Relaxed structures from a DFT study of anatase TiO2 with 1 Nd for Ti and 1 Ta for Ti in 16 formula units; lowest arrangement found, stress-free

They can include metastable forms, forms that only their symmetry keeps from distorting, and reference structures, such as a clean host or a free molecule. Many lattices were held, and may come from another functional. Learned potentials proposed many of the starting structures, and made any amorphous part.

A crystal, started in the anatase structure (NdTaTi14O32), loosely relaxed in PBEsol with the lattice free:
{"group": "C2", "cell": {"a": 10.731, "b": 10.731, "c": 9.976, "beta": 90.37}, "sites": [["Nd", "2a", 0, 0.751, 0], ["O", "4c", 0.0001, 0.7544, 0.7672], ["O", "4c", 0.0009, 0.2538, 0.2067], ["O", "4c", 0.0017, 0.5022, 0.6987], ["O", "4c", 0.0035, 0.005, 0.302], ["O", "4c", 0.1233, 0.1289, 0.0529], ["O", "4c", 0.1233, 0.1318, 0.4576], ["O", "4c", 0.1239, 0.879, 0.5344], ["O", "4c", 0.1242, 0.3792, 0.5429], ["O", "4c", 0.1245, 0.3766, 0.948], ["O", "4c", 0.1255, 0.6296, 0.4664], ["O", "4c", 0.1412, 0.8957, 0.9284], ["O", "4c", 0.145, 0.6096, 0.0682], ["O", "4c", 0.2472, 0.255, 0.6986], ["O", "4c", 0.2481, 0.0008, 0.7342], ["O", "4c", 0.2497, 0.0024, 0.2071], ["O", "4c", 0.2499, 0.7499, 0.6981], ["Ta", "2a", 0, 0.2535, 0], ["Ti", "2b", 0, 0.0062, 0.5], ["Ti", "2b", 0, 0.5092, 0.5], ["Ti", "4c", 0.1174, 0.8718, 0.7325], ["Ti", "4c", 0.1241, 0.3783, 0.7368], ["Ti", "4c", 0.1257, 0.1288, 0.2627], ["Ti", "4c", 0.139, 0.615, 0.2674], ["Ti", "4c", 0.2485, 0.7567, 0.4994], ["Ti", "4c", 0.2486, 0.0021, 0.0129]]}

A crystal, started in the anatase structure (1 Nd, 32 O, 1 Ta and 14 Ti atoms), loosely relaxed in PBEsol with the lattice free:
48
Lattice="7.5728 0 0.0216 0 7.5891 0.0048 0.0267 0.0061 9.9887" pbc="T T T"
Ti 0.073 7.572 0.011
Ti 0.1 3.79 0.138
O 0.086 1.857 0.541
O 0.083 5.712 0.529
O 3.846 1.666 0.692
O 3.846 5.958 0.697
O 0.099 3.782 2.061
O 0.069 7.578 2.077
O 3.86 3.803 2.302
Ti 0.075 1.851 2.53
Ti 0.075 5.707 2.557
O 3.886 7.574 2.599
Ta 3.864 1.904 2.69
Ti 3.865 5.77 2.691
O 1.925 1.893 3.026
O 5.801 1.916 3.03
O 1.946 5.674 3.012
O 5.783 5.651 3.021
O 0.07 1.844 4.58
O 0.073 5.696 4.558
O 3.861 5.684 4.643
O 3.861 1.871 4.679
Ti 1.939 5.666 4.996
Ti 5.747 5.654 5.016
Ti 1.903 1.846 5.082
Ti 5.784 1.852 5.103
O 1.996 3.773 5.346
O 5.752 3.773 5.355
O 1.939 7.56 5.442
O 5.771 7.559 5.462
O 1.986 1.836 6.995
O 5.79 1.84 7.013
O 2.007 5.705 6.988
O 5.772 5.699 7.008
O 0.132 3.776 7.298
Ti 2.087 3.787 7.312
Ti 5.985 3.784 7.334
Ti 1.958 7.543 7.458
Ti 5.816 7.538 7.465
O 3.877 3.766 7.649
O 0.098 7.544 7.944
O 3.886 7.55 7.956
O 1.734 3.787 9.259
O 6.084 3.781 9.31
O 1.964 0.012 9.478
O 5.803 0.012 9.498
Nd 3.908 3.84 9.941
Ti 3.886 7.584 9.864

A crystal, started in the anatase structure (NdTaTi14O32), loosely relaxed in PBEsol with the lattice free:
{"group": "C2", "cell": {"a": 10.736, "b": 10.731, "c": 9.972, "beta": 90.58}, "sites": [["Nd", "2a", 0, 0.9995, 0], ["O", "4c", 0.0005, 0.9997, 0.2333], ["O", "4c", 0.0014, 0.7468, 0.7016], ["O", "4c", 0.0015, 0.4986, 0.2054], ["O", "4c", 0.0035, 0.2511, 0.3016], ["O", "4c", 0.1224, 0.3754, 0.051], ["O", "4c", 0.1232, 0.3783, 0.4571], ["O", "4c", 0.1243, 0.6216, 0.9489], ["O", "4c", 0.1244, 0.125, 0.5345], ["O", "4c", 0.1252, 0.6249, 0.5443], ["O", "4c", 0.126, 0.8772, 0.4635], ["O", "4c", 0.1406, 0.1413, 0.9268], ["O", "4c", 0.1443, 0.8575, 0.0666], ["O", "4c", 0.2453, 0.5007, 0.701], ["O", "4c", 0.2482, 0.2466, 0.7359], ["O", "4c", 0.2485, 0.2476, 0.2043], ["O", "4c", 0.2499, 0.9952, 0.6976], ["Ta", "2b", 0, 0.7525, 0.5], ["Ti", "2a", 0, 0.4972, 0], ["Ti", "2b", 0, 0.2559, 0.5], ["Ti", "4c", 0.1167, 0.1168, 0.7317], ["Ti", "4c", 0.1237, 0.6187, 0.7518], ["Ti", "4c", 0.124, 0.3746, 0.256], ["Ti", "4c", 0.1415, 0.8625, 0.2609], ["Ti", "4c", 0.2469, 0.2489, 0.0119], ["Ti", "4c", 0.2496, 0.5038, 0.4988]]}

A crystal, started in the anatase structure (1 Nd, 32 O, 1 Ta and 14 Ti atoms), loosely relaxed in PBEsol with the lattice free:
48
Lattice="7.5897 -0.001 0.0302 -0.0009 7.5862 0.0143 0.0375 0.0172 9.9787" pbc="T T T"
Ti 0.025 3.827 0.023
Nd 3.805 7.566 0.04
Ti 0.04 7.584 0.147
O 0.025 1.941 0.534
O 0.022 5.68 0.529
O 3.778 2.15 0.736
O 3.791 5.419 0.734
O 0.056 0.01 2.053
O 0.013 3.818 2.073
O 3.809 0.031 2.353
Ti 0.046 1.947 2.494
Ti 3.767 1.819 2.638
Ti 0.033 5.681 2.584
O 3.853 3.779 2.681
Ti 3.82 5.507 2.714
O 1.873 1.919 3.017
O 5.751 1.886 3.025
O 1.89 5.695 3.037
O 5.747 5.727 3.061
O 0.027 1.968 4.572
O 0.016 5.717 4.58
O 3.794 1.923 4.656
O 3.819 5.725 4.692
Ti 1.887 1.971 5.036
Ta 5.703 1.951 5.035
Ti 1.886 5.745 5.014
Ti 5.684 5.736 5.02
O 1.932 0.046 5.357
O 5.713 0.031 5.394
O 1.887 3.836 5.448
O 5.721 3.851 5.476
O 1.953 1.973 6.987
O 5.751 1.969 7.041
O 1.962 5.694 7.003
O 5.741 5.688 7.047
Ti 2.058 0.038 7.322
O 0.076 0.027 7.358
Ti 5.948 7.592 7.428
Ti 1.925 3.847 7.456
Ti 5.784 3.869 7.547
O 3.837 0.04 7.68
O 0.056 3.84 7.952
O 3.837 3.827 7.976
O 1.697 0.044 9.269
O 6.015 0.036 9.352
O 1.914 3.821 9.497
O 5.763 3.823 9.514
Ti 3.821 3.814 9.894

A crystal, started in the anatase structure (NdTaTi14O32), loosely relaxed in PBEsol with the lattice free:
{"group": "C2", "cell": {"a": 10.73, "b": 10.726, "c": 9.987, "beta": 90.24}, "sites": [["Nd", "2b", 0, 0.4938, 0.5], ["O", "4c", 0.0002, 0.4999, 0.2673], ["O", "4c", 0.0007, 0.2475, 0.199], ["O", "4c", 0.0007, 0.9997, 0.7054], ["O", "4c", 0.0046, 0.7506, 0.7991], ["O", "4c", 0.123, 0.8747, 0.5517], ["O", "4c", 0.1234, 0.1211, 0.4493], ["O", "4c", 0.1239, 0.1251, 0.0437], ["O", "4c", 0.1242, 0.8789, 0.9564], ["O", "4c", 0.125, 0.6241, 0.037], ["O", "4c", 0.1258, 0.376, 0.966], ["O", "4c", 0.1416, 0.6382, 0.4296], ["O", "4c", 0.1443, 0.3548, 0.5697], ["O", "4c", 0.2459, 0.7482, 0.2349], ["O", "4c", 0.2471, 0.0021, 0.1981], ["O", "4c", 0.2482, 0.2489, 0.2958], ["O", "4c", 0.2486, 0.9958, 0.7995], ["Ta", "2a", 0, 0.7529, 0], ["Ti", "2a", 0, 0.254, 0], ["Ti", "2b", 0, 0.0004, 0.5], ["Ti", "4c", 0.1208, 0.6151, 0.2389], ["Ti", "4c", 0.1211, 0.1235, 0.2437], ["Ti", "4c", 0.1257, 0.8783, 0.7481], ["Ti", "4c", 0.1393, 0.3613, 0.7681], ["Ti", "4c", 0.2481, 0.0026, 0.0028], ["Ti", "4c", 0.2493, 0.2465, 0.4878]]}

A crystal, started in the anatase structure (1 Nd, 32 O, 1 Ta and 14 Ti atoms), relaxed in PBEsol with the lattice free:
48
Lattice="7.5558 -0.0036 -0.043 -0.0036 7.6067 0.0073 -0.0526 0.009 9.9361" pbc="T T T"
O 0.047 1.902 0.147
O 0.178 5.708 0.256
O 3.838 1.9 0.364
O 3.753 5.703 0.368
O 7.328 7.459 1.738
O 7.312 3.955 1.752
O 3.75 3.818 1.905
O 3.742 7.587 1.907
Ti 3.797 1.899 2.298
Ti 0.002 5.709 2.302
Ti 3.709 5.704 2.347
Nd 0.021 1.907 2.549
O 1.842 5.7 2.856
O 5.591 5.71 2.888
O 2.207 1.899 3.176
O 5.372 1.896 3.205
O -0.026 5.711 4.432
O 3.712 5.703 4.437
O 7.526 1.899 4.794
Ta 5.63 5.704 4.911
Ti 1.847 5.703 4.984
Ti 5.746 1.9 5.133
Ti 2.077 1.9 5.156
O 3.794 1.902 5.229
O 1.84 3.839 5.441
O 5.666 3.833 5.433
O 1.84 7.568 5.444
O 5.661 7.574 5.436
O 1.869 5.702 6.966
O 5.538 5.702 6.963
O 1.769 1.902 7.115
O 5.699 1.901 7.113
Ti 1.806 3.795 7.416
Ti 1.802 7.58 7.418
Ti 5.58 3.793 7.469
Ti 5.577 7.592 7.471
O 3.712 3.802 7.845
O 7.498 3.922 7.792
O 7.496 7.502 7.793
O 3.71 7.604 7.845
O 1.866 0.03 9.417
O 1.862 3.782 9.426
O 5.598 3.863 9.394
O 5.593 7.564 9.395
Ti -0.042 0.095 9.798
Ti 3.706 3.827 9.847
Ti -0.038 3.907 9.804
Ti 3.701 7.601 9.847

A crystal, started in the anatase structure (1 Nd, 32 O, 1 Ta and 14 Ti atoms), relaxed in r2SCAN+rVV10 with the lattice free:
48
Lattice="7.5637 -0.0032 -0.0389 -0.0032 7.6151 0.0078 -0.0473 0.0096 9.9209" pbc="T T T"
O 0.024 1.906 0.132
O 0.167 5.716 0.25
O 3.844 1.903 0.36
O 3.742 5.71 0.364
O 7.347 7.47 1.745
O 7.327 3.963 1.757
O 3.764 3.824 1.907
O 3.756 7.596 1.909
Ti 3.817 1.902 2.296
Ti 0.004 5.718 2.297
Ti 3.715 5.711 2.345
Nd 0.041 1.913 2.549
O 1.848 5.707 2.848
O 5.602 5.72 2.883
O 2.23 1.903 3.178
O 5.389 1.898 3.203
O -0.023 5.716 4.433
O 3.721 5.708 4.436
O -0.022 1.903 4.844
Ta 5.641 5.71 4.904
Ti 1.854 5.709 4.978
Ti 5.762 1.901 5.131
Ti 2.094 1.901 5.154
O 3.808 1.904 5.24
O 1.849 3.842 5.431
O 5.677 3.838 5.422
O 1.849 7.576 5.433
O 5.672 7.581 5.426
O 1.879 5.708 6.961
O 5.537 5.708 6.956
O 1.768 1.904 7.11
O 5.718 1.903 7.112
Ti 1.807 3.798 7.406
Ti 1.803 7.588 7.408
Ti 5.585 3.797 7.457
Ti 5.582 7.597 7.461
O 3.717 3.798 7.832
O 7.506 3.934 7.778
O 7.504 7.505 7.78
O 3.715 7.62 7.832
O 1.866 0.036 9.409
O 1.863 3.784 9.418
O 5.603 3.88 9.382
O 5.599 7.562 9.385
Ti -0.047 0.094 9.781
Ti 3.708 3.833 9.832
Ti -0.043 3.912 9.787
Ti 3.704 7.612 9.834

A crystal, started in the anatase structure (NdTaTi14O32), relaxed in LDA with the lattice free:
{"group": "Pm", "cell": {"a": 7.497, "b": 7.532, "c": 9.863, "beta": 90.67}, "sites": [["Nd", "1a", 0.0062, 0, 0.2565], ["O", "1a", 0.0015, 0, 0.4872], ["O", "1a", 0.0086, 0, 0.0146], ["O", "1a", 0.2385, 0, 0.7171], ["O", "1a", 0.2957, 0, 0.3215], ["O", "1a", 0.5071, 0, 0.5291], ["O", "1a", 0.51, 0, 0.0382], ["O", "1a", 0.7146, 0, 0.326], ["O", "1a", 0.7606, 0, 0.7197], ["O", "1b", 0.0284, 0.5, 0.027], ["O", "1b", 0.2452, 0.5, 0.2877], ["O", "1b", 0.2534, 0.5, 0.7017], ["O", "1b", 0.4941, 0.5, 0.4472], ["O", "1b", 0.4972, 0.5, 0.0382], ["O", "1b", 0.7368, 0.5, 0.7036], ["O", "1b", 0.7416, 0.5, 0.2925], ["O", "1b", 0.9998, 0.5, 0.4446], ["O", "2c", 0.2474, 0.255, 0.548], ["O", "2c", 0.2535, 0.246, 0.9491], ["O", "2c", 0.4971, 0.2494, 0.7911], ["O", "2c", 0.4971, 0.252, 0.1935], ["O", "2c", 0.7479, 0.2576, 0.9484], ["O", "2c", 0.7547, 0.2537, 0.55], ["O", "2c", 0.9634, 0.2692, 0.179], ["O", "2c", 0.9979, 0.2664, 0.7884], ["Ta", "1b", 0.7487, 0.5, 0.4963], ["Ti", "1a", 0.2779, 0, 0.5202], ["Ti", "1a", 0.5054, 0, 0.2333], ["Ti", "1a", 0.7642, 0, 0.5197], ["Ti", "1b", 0.0009, 0.5, 0.2299], ["Ti", "1b", 0.2476, 0.5, 0.5009], ["Ti", "1b", 0.4924, 0.5, 0.2377], ["Ti", "2c", 0.0017, 0.2503, 0.9865], ["Ti", "2c", 0.2448, 0.2516, 0.7473], ["Ti", "2c", 0.4979, 0.2517, 0.9923], ["Ti", "2c", 0.7445, 0.2504, 0.7544]]}
